| Formula | Symmetry | Case | Functional | Remark | V_avg (RPA, vs. Li, lower cutoff 1.5 V) [V] |
|---|---|---|---|---|---|
| alpha-SnO | P4/nmm | - | the RPA on a reaction (on r2SCAN's orbitals, with some energies from r2SCAN+rVV10) | from its rivals | 1.99 |
| FePO4 | Cmcm | reaction: cathode_Li | the RPA on a reaction (on r2SCAN's orbitals) | - | 2.80 |
| iron(III) tantalate | I41md, #109 | - | the RPA on a reaction (on r2SCAN's orbitals, with some energies from r2SCAN+U) | from its rivals | 2.27 |
| Bi1 Ca1 Cl2 O4 P1 | P-1, #2 | reaction: cathode_Li | the RPA on a reaction (on r2SCAN's orbitals, with some energies from r2SCAN+rVV10) | from its rivals | 2.78 |
| Be2SnF8 | Pbam | reaction: cathode_Li | the RPA on a reaction (on r2SCAN's orbitals, with some energies from r2SCAN) | from its rivals and with the correction of another form of a product | 3.23 |